MgPb$_3$Sn$_2$Se$_6$ in P3m1 | r2SCAN+SOC | mean atomic volume: 27.2 A^3/atom
Sr$_2$HFCl$_2$ in P$\bar{4}$m2 | SevenNet-l3i5+D3(BJ) (machine-learned potential) | mean atomic volume: 19.7 A^3/atom
BaAu$_3$In in I4mm | r2SCAN+SOC | mean atomic volume: 25.4 A^3/atom
AlTaGe in P4/nmm | r2SCAN | mean atomic volume: 17.5 A^3/atom
Na$_3$Sc$_2$AlSb$_3$H$_3$ in R3 | MS1 | mean atomic volume: 22.8 A^3/atom
B$_2$NP in I$\bar{4}$2d, uniaxially strained by -2% along [100] | r2SCAN-L | mean atomic volume: 8.5 A^3/atom
ZrAgAu in I4mm | HSE06 | mean atomic volume: 18.7 A^3/atom
Cu$_2$CdSiTe$_3$Se in Cm | MACE-MPA-0 (machine-learned potential) | mean atomic volume: 27.5 A^3/atom